[r²SCAN] Mn at the (11-22)[1-100] symmetric tilt grain boundary in hcp Ru, one solute atom per 0.95 nm² (remark: only its sign was checked against measurements; the host has moments that may be an artifact): change in ideal work of separation per segregant atom, Rice-Wang thermodynamic model, segregant at its most favourable site on either fracture surface (negative if embrittling) = -0.74 eV, ΔW_sep per unit area with the solute on its preferred fracture surface, at the most stable site = -0.13 J m-2
[r²SCAN] Zr at the Cu/TiN coincidence phase boundary with (111) planes facing each other and N-terminated TiN, areal solute density 1/0.66 nm⁻², commensurate 4:3 surface cells, θ = 30°, ε(TiN) = -2.4%, -2.4% (remark: this method missed its lab check; an idealized interface, with no sites tried inside the TiN; the two sides sheared, so it depends on the coverage): solute-induced change in the work of separation per solute atom in the Rice-Wang model, solute on the Cu side after fracture (negative = embrittling) = 2.29 eV, change in work of separation per area for cleavage that leaves the solute on copper = 0.55 J m-2
[PBEsol] P substituting for W at the coincidence interface of tetragonal WSi2(110) with Si-terminated 3C-SiC(111), areal solute density 1/0.71 nm⁻², commensurate 4:9 surface cells, θ = 0.2°, ε(SiC) = -1.7%, -2.5% (remark: the same calculation in r2SCAN missed its lab check; an idealized interface, with no sites tried inside the SiC): Rice-Wang ΔW_sep per solute, solute retained on the cleaved WSi2 surface (< 0 embrittling) = -1.38 eV
[PBEsol] N at the Ir/TiN coincidence phase boundary with (111) planes facing each other and Ti-terminated TiN, areal solute density 1/1.02 nm⁻², commensurate 16:13 surface cells, θ = 13.9°, ε(TiN) = 0.8%, 0.8% (remark: the same calculation in r2SCAN missed its lab check; an idealized interface, with no sites tried inside the TiN; the conductor would break within itself first): Rice-Wang ΔW_sep per solute, solute retained on the cleaved TiN surface (< 0 embrittling) = -2.60 eV
[r²SCAN] W replacing Al at the (101)[010] STGB in θ-CuAl2, one solute per 0.92 nm² of boundary area (remark: not checked against measurements; a lower structure of the clean boundary exists): change in ideal work of separation per segregant atom, Rice-Wang thermodynamic model, segregant at its most favourable site on either fracture surface (negative if embrittling) = 0.33 eV, ΔW_sep per unit area with the solute on its preferred fracture surface, at the most stable site = 0.06 J m-2, energy to transfer the solute from a substitutional site in bulk CuAl2 to its most stable site on either fracture surface = 0.14 eV
[r²SCAN] Ag at the Σ5 (210)[001] symmetric tilt grain boundary in fcc Rh, one solute atom per 0.81 nm² (remark: only its sign was checked against measurements; the host has moments that may be an artifact): change in ideal work of separation per segregant atom, Rice-Wang thermodynamic model, segregant at its most favourable site on either fracture surface (negative if embrittling) = -0.88 eV, ΔW_sep per unit area with the solute on its preferred fracture surface, at the most stable site = -0.17 J m-2
[PBEsol] fluorine solute at the Σ3[1-10](112) symmetrical tilt grain boundary in body-centered cubic molybdenum, one solute per 0.73 nm² of boundary area (remark: only its sign in r2SCAN was checked against measurements): change in ideal work of separation per segregant atom, Rice-Wang thermodynamic model, segregant at its most favourable site on either fracture surface (negative if embrittling) = -5.06 eV
[PBEsol] P at the Ru(0001)/Ta-terminated WC-type TaN(0001) coincidence interface, areal solute density 1/1.01 nm⁻², commensurate 16:13 surface cells, θ = 13.9°, ε(TaN) = 2.2%, 2.2% (remark: the same calculation in r2SCAN missed its lab check; an idealized interface, with no sites tried inside the TaN; the conductor would break within itself first): Rice-Wang ΔW_sep per solute, solute retained on the cleaved TaN surface (< 0 embrittling) = -1.40 eV
[PBEsol] interstitial O at the coincidence interface of Si-terminated CoSi2(111) with β-Si3N4(0001), one solute atom per 0.49 nm², matched at 4:1 surface cells, rotated by 0°, Si3N4 strained by -1.2% and -1.2% (remark: the same calculation in r2SCAN missed its lab check; an idealized interface, with no sites tried inside the Si3N4; the fracture surfaces are metastable): Rice-Wang ΔW_sep per solute, solute retained on the cleaved CoSi2 surface (< 0 embrittling) = 0.55 eV
[r²SCAN] Al substituting for Co at the coincidence interface of Si-terminated CoSi2(111) with Ru(0001), one solute per 0.86 nm² of interface, lattice-matched at 7:13 surface cells with a 5.2° twist, mismatch strain of 2% and 2% taken up by Ru (remark: this method missed its lab check; an idealized interface, with no sites tried inside the Ru; the conductor would break within itself first): solute-induced change in the work of separation per solute atom in the Rice-Wang model, solute on the Ru side after fracture (negative = embrittling) = 0.42 eV, change in work of separation per area for cleavage that leaves the solute on ruthenium = 0.08 J m-2
[r²SCAN] substitutional Cl on Si sites at the (011) twin boundary of MnP-type NiSi, one solute per 0.66 nm² of boundary area (remark: not checked against measurements): change in ideal work of separation per segregant atom, Rice-Wang thermodynamic model, segregant at its most favourable site on either fracture surface (negative if embrittling) = -3.81 eV, ΔW_sep per unit area with the solute on its preferred fracture surface, at the most stable site = -0.92 J m-2, energy to transfer the solute from a substitutional site in bulk NiSi to its most stable site on either fracture surface = -4.18 eV
[r²SCAN] F at the Mo(110)/TiN(001) coincidence interface, areal solute density 1/0.84 nm⁻², commensurate 12:10 surface cells, θ = 26.2°, ε(TiN) = -1.9%, -4.1% (remark: this method missed its lab check; an idealized interface, with no sites tried inside the TiN; the fracture surfaces are metastable): Rice-Wang ΔW_sep per solute, solute retained on the cleaved TiN surface (< 0 embrittling) = -2.49 eV, change in interfacial work of separation ΔW_sep per area, solute on the TiN side after fracture = -0.47 J m-2